Relaxed structures from a DFT study of O on C's site next to a vacancy of C in C (Fd-3m)

They can include metastable forms and reference structures, such as a clean host or a free molecule. Learned potentials proposed many of the starting structures, and made any amorphous part.

A periodic cell (C254O, charge -1, net moment 1 μB), relaxed in r2SCAN:
255
Lattice="-7.1195 7.1195 7.1195 7.1195 -7.1195 7.1195 7.1195 7.1195 -7.1195" pbc="T T T"
C 7.12 5.341 -5.341
C 6.23 4.45 -4.451
C 5.34 5.34 -3.561
C 3.563 7.124 -3.561
C 2.668 2.672 -2.669
C 4.449 4.449 -2.673
C 8.012 4.45 -2.672
C 2.676 6.237 -2.672
C 6.228 6.231 -2.67
C 4.45 8.012 -2.67
C 2.67 9.79 -2.67
C 3.559 1.78 -1.781
C 1.787 3.567 -1.777
C 5.34 3.558 -1.783
C 8.901 3.556 -1.781
C 3.562 5.34 -1.783
C 7.119 5.339 -1.781
C 1.781 7.124 -1.781
C 5.339 7.12 -1.779
C 3.56 8.901 -1.778
C 1.78 10.678 -1.779
C 2.67 0.891 -0.888
C 0.911 2.672 -0.868
C 4.45 2.668 -0.892
C 8.012 2.671 -0.893
C 6.229 4.446 -0.894
C 2.673 4.451 -0.89
C 0.89 6.236 -0.889
C 4.448 6.225 -0.896
C 8.007 6.23 -0.889
C 2.668 8.01 -0.892
C 6.223 8.012 -0.884
C 4.447 9.79 -0.884
C 3.559 0 -0.001
C 7.121 0.001 -0.002
C 1.79 1.783 0.011
C 5.34 1.779 -0.002
C 8.908 1.782 -0.012
C 0.002 3.567 0.008
C 3.561 3.557 0
C 7.12 3.557 -0.002
C 1.779 5.34 0
C 5.338 5.331 -0.007
C -0.002 7.124 0.002
C 3.559 7.111 -0.009
C 7.112 7.118 0.003
C 1.77 8.903 -0.009
C 5.331 8.901 0.01
C 0 10.678 0.001
C 2.671 -0.891 0.892
C 6.23 -0.888 0.89
C 13.349 -0.889 0.888
C 0.891 0.891 0.891
C 4.45 0.889 0.89
C 8.015 0.891 0.883
C 11.571 0.892 0.885
C -0.89 2.672 0.89
C 2.675 2.668 0.896
C 6.23 2.668 0.888
C 9.794 2.67 0.882
C 4.448 4.443 0.886
C 8.01 4.447 0.888
C 0.889 4.451 0.894
C -0.893 6.237 0.897
C 2.667 6.226 0.888
C 6.223 6.216 0.88
C 0.887 8.011 0.889
C 4.436 8.013 0.894
C -0.891 9.79 0.891
C 2.672 9.78 0.893
C 0.893 11.567 0.893
C 3.491 8.842 1.712
C 3.561 -1.781 1.782
C 7.123 -1.772 1.785
C 10.678 -1.779 1.778
C 1.778 0 1.78
C 5.339 0 1.78
C 8.903 0.005 1.777
C 12.459 0.001 1.777
C -0.002 1.78 1.78
C 3.562 1.779 1.783
C 7.122 1.78 1.776
C 10.681 1.782 1.776
C 1.779 3.557 1.782
C 5.339 3.555 1.778
C 8.901 3.558 1.776
C -0.004 5.34 1.783
C 3.554 5.327 1.775
C 7.117 5.333 1.777
C -1.782 7.124 1.784
C 1.77 7.111 1.78
C 5.328 7.089 1.762
C 0 8.901 1.781
C -1.781 10.68 1.78
C 1.787 10.678 1.782
C 2.679 -2.672 2.678
C 9.787 -2.667 2.671
C 0.885 -0.885 2.671
C 4.449 -0.891 2.67
C 8.014 -0.882 2.667
C 11.569 -0.888 2.668
C -0.892 0.892 2.67
C 2.669 0.889 2.671
C 6.23 0.89 2.668
C 9.792 0.893 2.667
C 0.887 2.668 2.671
C 4.45 2.667 2.671
C 8.011 2.669 2.667
C -0.894 4.449 2.671
C 2.665 4.443 2.67
C 6.229 4.443 2.668
C 0.883 6.225 2.669
C 4.44 6.207 2.661
C 8.007 6.223 2.671
C 6.195 7.94 2.671
C -0.891 8.012 2.671
C 2.673 8.013 2.658
C 0.895 9.79 2.668
C 3.541 7.089 3.549
O 5.252 8.65 3.473
C 10.678 -3.559 3.559
C 3.517 -3.5 3.594
C 7.126 -3.538 3.575
C 1.773 -1.771 3.556
C 5.338 -1.78 3.559
C 8.91 -1.765 3.56
C -0.004 0.003 3.559
C 3.559 0 3.561
C 7.12 0.003 3.559
C -1.781 1.782 3.56
C 1.777 1.779 3.561
C 5.339 1.779 3.56
C 8.901 1.781 3.558
C -3.561 3.56 3.56
C -0.004 3.558 3.561
C 3.557 3.555 3.56
C 7.12 3.556 3.558
C -1.782 5.34 3.561
C 1.772 5.331 3.559
C 5.337 5.327 3.558
C 8.898 5.337 3.56
C 0 7.12 3.56
C 7.115 7.104 3.565
C -1.781 8.901 3.559
C 1.789 8.901 3.552
C 0.002 10.679 3.558
C 4.447 -2.674 4.437
C 8.027 -2.644 4.449
C 6.227 -0.886 4.448
C 8.009 0.892 4.448
C 6.227 2.668 4.448
C -0.891 6.231 4.45
C 2.659 6.215 4.444
C 4.45 7.94 4.416
C -2.671 8.012 4.448
C 0.895 8.012 4.444
C -0.889 9.79 4.447
C 2.692 9.799 4.422
C 2.669 -0.888 4.451
C 0.886 0.891 4.452
C 4.447 0.89 4.451
C -0.893 2.67 4.452
C 2.667 2.668 4.451
C 0.885 4.446 4.45
C 4.447 4.443 4.45
C 8.01 4.446 4.45
C -2.672 4.45 4.451
C 6.231 6.213 4.452
C 6.375 -4.292 4.596
C 5.354 -3.538 5.347
C 3.564 -1.772 5.344
C 7.122 -1.766 5.343
C 1.777 0.001 5.342
C 5.337 0.003 5.341
C -0.004 1.78 5.343
C 3.555 1.78 5.343
C 7.116 1.781 5.337
C -1.783 3.56 5.343
C 1.777 3.557 5.341
C 5.337 3.556 5.341
C -3.562 5.341 5.341
C -0.002 5.339 5.34
C 3.556 5.333 5.338
C 7.121 5.333 5.342
C -1.781 7.122 5.337
C 1.782 7.118 5.333
C 5.344 7.104 5.336
C 0.003 8.9 5.337
C 3.59 8.905 5.298
C 7.133 -5.317 5.354
C 6.229 -6.223 6.223
C 4.464 -4.448 6.213
C 2.672 -2.669 6.226
C 6.228 -2.644 6.249
C 4.446 -0.882 6.235
C 2.662 0.891 6.237
C 6.227 0.892 6.23
C 0.885 2.671 6.233
C 4.446 2.669 6.232
C 8.004 2.668 6.225
C -4.448 4.448 6.234
C 2.667 4.447 6.231
C 6.229 4.446 6.231
C -0.893 4.45 6.233
C -6.23 6.229 6.23
C -2.669 6.234 6.226
C 0.89 6.23 6.228
C 4.45 6.223 6.229
C -0.889 8.01 6.227
C 2.685 8.01 6.209
C 7.119 -7.117 7.116
C 5.341 -5.338 7.113
C 3.564 -3.56 7.11
C 1.779 -1.78 7.119
C 5.339 -1.765 7.131
C 3.556 0.005 7.124
C 1.767 1.782 7.129
C 5.337 1.781 7.122
C -3.558 3.559 7.127
C -0.002 3.556 7.122
C 3.555 3.559 7.122
C -5.339 5.339 7.121
C -1.785 5.348 7.114
C 1.778 5.339 7.12
C 5.339 5.337 7.119
C 3.563 7.12 7.112
C 4.45 -2.667 8.008
C 2.665 -0.888 8.011
C 0.869 0.89 8.026
C 4.446 0.893 8.013
C -0.918 2.679 8.033
C 2.661 2.67 8.015
C -2.663 4.448 8.019
C 4.448 4.449 8.01
C 0.885 4.45 8.013
C 2.671 6.232 8.006
C 5.338 -3.559 8.899
C 3.557 -1.779 8.899
C 1.772 0.001 8.904
C -0.042 1.785 8.93
C 3.555 1.782 8.902
C -1.747 3.619 8.858
C 1.77 3.559 8.905
C 4.449 -4.448 9.788
C 2.669 -2.671 9.789
C 4.447 -0.888 9.79
C 2.664 0.892 9.792
C 0.872 2.671 9.805
C 4.448 2.671 9.789
C -0.904 4.446 9.788
C 3.556 0.001 10.68
C 1.772 1.782 10.682
C 2.667 -0.889 11.57
C 0.882 0.897 11.57
C 1.775 0.002 12.459

A periodic cell (C254O, charge -1, net moment 1 μB), relaxed in HSE06:
255
Lattice="-7.0913 7.0913 7.0913 7.0913 -7.0913 7.0913 7.0913 7.0913 -7.0913" pbc="T T T"
C 7.091 5.319 -5.319
C 6.205 4.432 -4.433
C 6.202 7.979 -4.432
C 5.318 5.318 -3.547
C 3.549 7.095 -3.546
C 7.087 7.093 -3.546
C 3.544 10.637 -3.545
C 2.657 2.661 -2.658
C 4.431 4.431 -2.662
C 7.98 4.432 -2.661
C 2.665 6.212 -2.661
C 6.204 6.205 -2.659
C 4.432 7.98 -2.659
C 2.659 9.75 -2.659
C 3.544 1.772 -1.773
C 5.319 3.543 -1.776
C 8.866 3.541 -1.774
C 1.779 3.552 -1.769
C 3.548 5.318 -1.776
C 7.091 5.317 -1.774
C 1.774 7.095 -1.773
C 5.317 7.091 -1.772
C 3.545 8.865 -1.771
C 1.772 10.635 -1.772
C 2.659 0.887 -0.884
C 0.907 2.661 -0.865
C 4.432 2.657 -0.888
C 7.979 2.659 -0.89
C 2.662 4.433 -0.886
C 6.204 4.427 -0.89
C 0.887 6.211 -0.884
C 4.43 6.2 -0.892
C 7.975 6.204 -0.885
C 2.657 7.978 -0.888
C 6.199 7.98 -0.881
C 4.429 9.751 -0.88
C 2.66 11.521 -0.882
C 0.886 13.294 -0.885
C 3.545 0 0
C 1.783 1.775 0.011
C 5.319 1.771 -0.001
C 8.873 1.773 -0.012
C 3.547 3.542 0
C 7.091 3.542 -0.002
C 0.002 3.552 0.008
C 1.771 5.318 0
C 5.317 5.309 -0.007
C 8.863 5.317 -0.001
C -0.002 7.095 0.003
C 3.545 7.082 -0.008
C 7.084 7.089 0.003
C 1.763 8.868 -0.008
C 5.31 8.865 0.01
C -0.001 10.635 0.001
C 2.66 -0.888 0.889
C 6.205 -0.885 0.886
C 0.887 0.887 0.888
C 4.432 0.885 0.887
C 7.983 0.887 0.88
C 11.525 0.887 0.881
C -0.887 2.661 0.886
C 2.664 2.657 0.893
C 6.205 2.656 0.885
C 9.755 2.659 0.879
C 0.885 4.433 0.891
C 4.431 4.425 0.883
C 7.978 4.429 0.885
C -0.889 6.212 0.894
C 2.656 6.201 0.885
C 6.199 6.19 0.877
C 0.884 7.978 0.886
C 4.42 7.98 0.89
C 2.66 9.742 0.889
C -0.888 9.75 0.888
C 0.889 11.521 0.889
C 3.479 8.81 1.708
C 3.546 -1.774 1.774
C 7.094 -1.766 1.779
C 1.771 0 1.774
C 5.318 0 1.773
C 8.867 0.004 1.77
C 12.409 0 1.77
C -0.002 1.773 1.773
C 3.547 1.771 1.776
C 7.094 1.772 1.769
C 10.638 1.774 1.769
C 1.771 3.542 1.775
C 5.318 3.54 1.772
C 8.865 3.544 1.769
C -0.005 5.318 1.776
C 3.539 5.306 1.768
C 7.089 5.311 1.77
C -1.775 7.095 1.778
C 1.763 7.082 1.774
C 5.306 7.06 1.755
C 0 8.865 1.774
C -1.774 10.637 1.773
C 1.779 10.636 1.775
C 2.661 7.98 2.649
C 2.666 -2.661 2.666
C 9.748 -2.658 2.66
C 0.881 -0.882 2.661
C 4.431 -0.888 2.66
C 7.982 -0.879 2.657
C 11.523 -0.886 2.658
C 2.658 0.885 2.661
C 6.205 0.886 2.658
C 9.753 0.889 2.657
C 0.883 2.657 2.661
C 4.432 2.655 2.661
C 7.979 2.657 2.657
C -0.89 4.431 2.66
C 2.655 4.425 2.659
C 6.204 4.425 2.658
C 9.75 4.43 2.659
C 0.88 6.2 2.659
C 4.422 6.182 2.651
C 7.975 6.198 2.661
C 6.168 7.91 2.664
C -0.887 7.98 2.661
C 0.891 9.751 2.658
C 10.635 -3.545 3.545
C 1.766 -1.765 3.541
C 5.317 -1.773 3.545
C 8.874 -1.758 3.547
C 3.544 0 3.547
C 7.092 0.003 3.545
C -1.775 1.774 3.546
C 1.77 1.771 3.547
C 5.317 1.771 3.546
C 8.865 1.773 3.545
C -0.005 3.543 3.548
C 3.543 3.54 3.547
C 7.091 3.542 3.545
C -1.776 5.318 3.547
C 1.764 5.309 3.545
C 5.315 5.306 3.544
C 8.863 5.315 3.546
C -0.001 7.091 3.546
C 3.526 7.06 3.535
O 5.235 8.608 3.464
C -1.774 8.865 3.545
C 1.781 8.865 3.539
C 0.002 10.636 3.544
C 3.504 -3.488 3.578
C 7.099 -3.523 3.56
C 7.087 7.075 3.551
C 4.43 -2.662 4.421
C 7.996 -2.634 4.432
C 2.658 -0.885 4.434
C 6.203 -0.883 4.431
C 0.882 0.886 4.435
C 4.429 0.886 4.434
C 7.977 0.888 4.431
C -0.89 2.659 4.435
C 2.656 2.656 4.434
C 6.202 2.656 4.431
C -2.661 4.432 4.434
C 0.881 4.427 4.433
C 4.429 4.425 4.433
C 7.978 4.427 4.433
C -0.888 6.205 4.432
C 2.649 6.19 4.427
C 6.206 6.187 4.435
C 4.435 7.91 4.396
C -2.661 7.979 4.431
C 0.89 7.98 4.427
C -0.885 9.75 4.43
C 2.679 9.758 4.406
C 6.35 -4.276 4.579
C 7.106 -5.298 5.334
C 5.331 -3.523 5.327
C 3.55 -1.766 5.323
C 7.094 -1.76 5.322
C 1.77 0 5.321
C 5.316 0.003 5.321
C -0.004 1.772 5.322
C 3.54 1.772 5.323
C 7.088 1.773 5.316
C -1.776 3.545 5.322
C 1.769 3.542 5.32
C 5.316 3.542 5.32
C -3.548 5.319 5.32
C -0.003 5.317 5.32
C 3.542 5.311 5.318
C 7.092 5.31 5.321
C -1.775 7.093 5.316
C 1.774 7.089 5.312
C 5.322 7.075 5.316
C 0.002 8.863 5.316
C 3.576 8.868 5.277
C 6.205 -6.2 6.199
C 4.446 -4.431 6.189
C 2.661 -2.66 6.201
C 6.203 -2.634 6.224
C 4.429 -0.879 6.211
C 2.651 0.887 6.212
C 6.202 0.888 6.206
C 0.882 2.659 6.208
C 4.428 2.657 6.208
C 7.972 2.657 6.201
C -0.89 4.432 6.209
C 2.656 4.429 6.206
C 6.204 4.427 6.207
C -2.659 6.209 6.202
C 0.886 6.205 6.204
C 4.432 6.198 6.204
C -0.886 7.978 6.202
C 2.675 7.977 6.184
C 5.32 -5.317 7.085
C 3.55 -3.547 7.082
C 5.318 -1.758 7.103
C 3.541 0.004 7.096
C 1.76 1.773 7.102
C 5.316 1.773 7.094
C -3.545 3.544 7.099
C -0.003 3.541 7.094
C 3.54 3.544 7.094
C -5.318 5.317 7.093
C -1.779 5.326 7.086
C 1.771 5.317 7.092
C 5.317 5.315 7.092
C 0.001 7.091 7.09
C 3.549 7.091 7.085
C 4.431 -2.658 7.977
C 2.654 -0.885 7.98
C 0.864 0.886 7.995
C 4.428 0.889 7.982
C -0.914 2.667 8
C 2.651 2.659 7.984
C -2.655 4.431 7.986
C 0.881 4.432 7.981
C 4.43 4.43 7.979
C 2.659 6.206 7.974
C 6.204 6.205 7.976
C -1.742 3.603 8.824
C 5.316 -3.545 8.864
C 3.543 -1.773 8.864
C 1.765 0 8.869
C -0.043 1.777 8.896
C 3.54 1.774 8.867
C 1.762 3.544 8.87
C 3.544 5.318 8.863
C 4.431 -4.431 9.75
C 4.429 -0.886 9.752
C 2.653 0.887 9.753
C 0.868 2.66 9.766
C 4.43 2.66 9.751
C -0.899 4.429 9.75
C 3.542 0 10.638
C 1.765 1.774 10.64
C 2.656 -0.887 11.524
C 0.879 0.892 11.525
C 1.768 0.001 12.41
C -0.001 0.001 14.18

A periodic cell (C254O, charge -1, net moment 3 μB), relaxed in HSE06:
255
Lattice="-7.0913 7.0913 7.0913 7.0913 -7.0913 7.0913 7.0913 7.0913 -7.0913" pbc="T T T"
C 7.092 5.319 -5.319
C 6.206 4.432 -4.433
C 4.432 6.206 -4.434
C 5.319 5.318 -3.547
C 3.55 7.096 -3.546
C 7.088 7.093 -3.546
C 2.658 2.661 -2.658
C 4.432 4.431 -2.662
C 7.98 4.431 -2.662
C 2.666 6.212 -2.661
C 6.204 6.205 -2.659
C 4.433 7.98 -2.659
C 2.66 9.75 -2.659
C 3.545 1.773 -1.773
C 5.319 3.543 -1.776
C 8.866 3.541 -1.774
C 1.78 3.552 -1.77
C 3.548 5.318 -1.776
C 7.091 5.316 -1.774
C 1.775 7.095 -1.773
C 5.318 7.091 -1.772
C 3.546 8.865 -1.771
C 1.773 10.635 -1.772
C 2.66 0.887 -0.885
C 0.907 2.661 -0.865
C 4.432 2.657 -0.888
C 7.98 2.659 -0.89
C 2.663 4.433 -0.886
C 6.205 4.427 -0.89
C 0.887 6.211 -0.885
C 4.431 6.199 -0.892
C 7.976 6.204 -0.885
C 2.658 7.978 -0.888
C 6.199 7.979 -0.881
C 4.43 9.751 -0.88
C 0.886 13.295 -0.886
C 3.545 0 0
C 1.783 1.775 0.011
C 5.319 1.771 -0.002
C 8.873 1.773 -0.012
C 3.547 3.542 0
C 7.092 3.542 -0.002
C 0.002 3.552 0.008
C 1.772 5.318 0
C 5.317 5.309 -0.007
C 8.864 5.317 -0.001
C -0.002 7.095 0.003
C 3.546 7.082 -0.008
C 7.084 7.089 0.003
C 1.764 8.868 -0.008
C 5.311 8.865 0.009
C 0 10.635 0.001
C 2.661 -0.888 0.889
C 6.205 -0.885 0.886
C 0.887 0.887 0.888
C 4.433 0.885 0.886
C 7.984 0.887 0.879
C 11.525 0.888 0.881
C -0.886 2.661 0.886
C 2.664 2.657 0.892
C 6.206 2.656 0.884
C 9.755 2.659 0.879
C 0.886 4.433 0.891
C 4.431 4.424 0.883
C 7.978 4.429 0.884
C -0.889 6.212 0.894
C 2.657 6.201 0.885
C 6.199 6.19 0.877
C 0.884 7.978 0.886
C 4.42 7.98 0.89
C 2.66 9.742 0.888
C -0.887 9.75 0.888
C 0.889 11.521 0.889
C 3.48 8.81 1.708
C 3.546 -1.775 1.774
C 7.095 -1.766 1.779
C 1.771 0 1.773
C 5.318 0 1.773
C 8.868 0.004 1.77
C 12.41 0.001 1.77
C -0.002 1.773 1.773
C 3.548 1.771 1.776
C 7.094 1.772 1.769
C 10.639 1.774 1.769
C 1.772 3.542 1.775
C 5.318 3.54 1.771
C 8.866 3.544 1.769
C -0.004 5.318 1.776
C 3.54 5.305 1.768
C 7.09 5.311 1.77
C -1.774 7.096 1.778
C 1.764 7.082 1.774
C 5.306 7.06 1.755
C 0.001 8.865 1.774
C -1.774 10.637 1.773
C 1.779 10.636 1.775
C 2.662 7.98 2.648
C 2.667 -2.661 2.666
C 9.748 -2.658 2.66
C 0.882 -0.882 2.66
C 4.432 -0.888 2.66
C 7.983 -0.879 2.657
C -0.889 0.888 2.659
C 2.658 0.885 2.661
C 6.206 0.886 2.657
C 9.754 0.889 2.656
C 0.884 2.657 2.661
C 4.432 2.655 2.66
C 7.98 2.657 2.657
C -0.89 4.431 2.66
C 2.655 4.424 2.659
C 6.205 4.425 2.658
C 9.75 4.43 2.659
C -2.662 6.206 2.661
C 0.88 6.199 2.659
C 4.422 6.182 2.65
C 7.976 6.198 2.66
C 6.168 7.909 2.663
C -0.887 7.98 2.661
C 0.892 9.751 2.658
C 10.636 -3.545 3.545
C 1.767 -1.765 3.541
C 5.317 -1.773 3.545
C 8.875 -1.758 3.546
C 3.545 0 3.546
C 7.092 0.003 3.545
C -1.774 1.774 3.546
C 1.77 1.771 3.547
C 5.318 1.771 3.546
C 8.866 1.773 3.544
C -3.546 3.545 3.546
C -0.004 3.543 3.547
C 3.543 3.54 3.546
C 7.092 3.542 3.544
C -1.775 5.318 3.547
C 1.765 5.309 3.545
C 5.316 5.306 3.544
C 8.863 5.315 3.546
C 0 7.091 3.546
C 3.527 7.06 3.534
O 5.236 8.606 3.463
C -1.773 8.865 3.545
C 1.781 8.865 3.539
C 0.003 10.636 3.544
C 3.504 -3.488 3.579
C 7.099 -3.522 3.56
C 7.087 7.075 3.551
C 4.431 -2.662 4.421
C 7.996 -2.634 4.431
C 2.658 -0.885 4.433
C 6.203 -0.883 4.431
C 0.883 0.886 4.434
C 4.429 0.886 4.434
C 7.977 0.888 4.431
C -0.89 2.659 4.434
C 2.656 2.656 4.434
C 6.203 2.656 4.431
C -2.661 4.432 4.434
C 0.882 4.427 4.433
C 4.43 4.425 4.433
C 7.979 4.427 4.433
C -0.887 6.205 4.432
C 2.649 6.19 4.427
C 6.207 6.187 4.435
C 4.435 7.909 4.396
C -2.66 7.979 4.431
C 0.891 7.98 4.427
C -0.885 9.75 4.43
C 2.68 9.758 4.406
C 6.349 -4.275 4.577
C 7.106 -5.298 5.334
C 5.331 -3.522 5.327
C 3.551 -1.766 5.323
C 7.094 -1.76 5.322
C 1.77 0 5.321
C 5.317 0.003 5.32
C -0.004 1.772 5.322
C 3.541 1.772 5.322
C 7.088 1.773 5.316
C -1.775 3.545 5.322
C 1.77 3.542 5.32
C 5.316 3.542 5.32
C -3.547 5.319 5.32
C -0.002 5.316 5.319
C 3.542 5.311 5.318
C 7.093 5.31 5.321
C -1.774 7.093 5.316
C 1.775 7.089 5.312
C 5.323 7.075 5.316
C 0.003 8.863 5.316
C 3.576 8.868 5.277
C 6.205 -6.199 6.198
C 4.446 -4.431 6.188
C 2.662 -2.659 6.201
C 6.203 -2.634 6.224
C 4.429 -0.879 6.211
C 2.651 0.887 6.212
C 6.202 0.888 6.205
C 0.882 2.659 6.208
C 4.428 2.657 6.208
C 7.972 2.657 6.2
C -4.431 4.43 6.209
C -0.89 4.431 6.208
C 2.656 4.429 6.206
C 6.205 4.427 6.207
C -2.659 6.209 6.201
C 0.887 6.204 6.204
C 4.432 6.198 6.204
C -0.885 7.978 6.202
C 2.675 7.977 6.184
C 5.32 -5.317 7.085
C 3.55 -3.547 7.082
C 5.318 -1.758 7.103
C 3.542 0.004 7.096
C 1.76 1.773 7.101
C 5.316 1.773 7.094
C -3.545 3.544 7.099
C -0.002 3.541 7.094
C 3.541 3.544 7.094
C -5.318 5.317 7.093
C -1.778 5.326 7.086
C 1.771 5.317 7.092
C 5.318 5.315 7.091
C 0.001 7.091 7.089
C 3.549 7.091 7.084
C 4.432 -2.658 7.976
C 2.655 -0.885 7.979
C 0.865 0.886 7.995
C 4.428 0.889 7.982
C -0.913 2.666 7.999
C 2.651 2.659 7.984
C -2.654 4.43 7.986
C 0.882 4.432 7.981
C 4.431 4.43 7.978
C 2.66 6.206 7.974
C 6.205 6.205 7.976
C -1.741 3.603 8.824
C 5.317 -3.545 8.864
C 3.543 -1.773 8.864
C 1.765 0 8.869
C -0.042 1.776 8.896
C 3.541 1.774 8.867
C 1.763 3.544 8.87
C 3.545 5.318 8.863
C 4.432 -4.431 9.749
C 2.653 0.888 9.753
C 0.869 2.66 9.766
C 4.43 2.66 9.751
C -0.898 4.429 9.75
C 3.542 0.001 10.638
C 1.766 1.774 10.64
C 2.657 -0.886 11.524
C 0.879 0.892 11.524
C 1.769 0.002 12.41
C 0 0.002 14.179
